Computed values

compound & case & functional & smallest bond length d(O–Y) [Å] & d_max(O–Y) [Å] \\
\hline
hydroxylated bixbyite Y2O3(111), with 3.1 bridging OH per nm² & surface O atom (bonded to 4 Y; 1.8 Å below the surface's top heavy atom; one of 12 alike) & r2SCAN+rVV10 & 2.23 & 2.34 \\